[r²SCAN+rVV10] bare (100) face of TiN, reaction Ru(tmm)(CO)3 → Ru(tmm)(CO)2* + CO* (Ru(tmm)(CO)3 = tricarbonyl(trimethylenemethane)ruthenium) at a full inhibitor layer of dichlorodimethylsilane (bound by SiMe2Cl2 → SiC2H6Cl* + Cl*; 1.7 per nm²), less one molecule per cell,, slab cell with a surface area of 1.78 nm² (remark: not checked against measurements; from a constrained structure, not a true saddle; its electronic state is in doubt): ETS − EIS, with the adsorbed state as initial state (IS) = 0.93 eV
[optB88-vdW//r²SCAN+rVV10] OH-terminated amorphous HfO2 (6.7 OH nm⁻²), reaction O-H* + LaCp3 → O-La(C5H5)2* + CpH (LaCp3 = tris(cyclopentadienyl)lanthanum), slab cell with a surface area of 1.19 nm² (remark: r2SCAN+rVV10 missed its lab check on barriers; one patch of a glass that a learned potential made): ETS − EIS, with the adsorbed state as initial state (IS) = 0.36 eV, transition-state energy referenced to the reactants at infinite separation = -1.31 eV
[r²SCAN+rVV10] clean tungsten (110) surface, (cyclopentadienyl)tris(dimethylamido)hafnium adsorbed on a full inhibitor layer of butanethiol (bound by BuSH → C4H9S* + ½ H2; 6.1 per nm²), slab cell with a surface area of 1.48 nm²: minimum Hf(molecule)–H(inhibitor) distance = 3.34 angstrom, h(Hf) of the precursor above the uppermost heavy atom of the unperturbed layer = 4.2 angstrom, Bader charge of the adsorbate = 0.01 e
[optB88-vdW//r²SCAN+rVV10] clean ruthenium (0001) surface, reaction Ru(tmm)(CO)3 → C7H5O3Ru* + H* (by C-H scission; Ru(tmm)(CO)3 = tricarbonyl(trimethylenemethane)ruthenium) at a full inhibitor layer of acetone (bound by acetone → C3H5O* + ½ H2; 4.4 per nm²), less one molecule per cell,, slab cell with a surface area of 1.57 nm² (remark: not checked against measurements; a lower path may exist; an unconfirmed saddle; the inhibitors move aside, over an unknown barrier): transition-state energy referenced to the reactants at infinite separation = 0.03 eV, ETS − EIS, with the adsorbed state as initial state (IS) = 0.98 eV, inhibitor-induced shift in transition-state energy (inhibited minus uninhibited surface, each at its best site) = 2.75 eV